Calculated properties

HSE06 gives Sb2S3 (R-3m) a calculated energy band gap of 0.56 eV. When Sb2S3 (stibnite, Pnma) is measured, the band gap is 1.72 eV.
PBE0@PBE gives Na2CO3 (C2/m) (+1.5% biaxial strain parallel to (001)) a calculated energy band gap of 6.42 eV.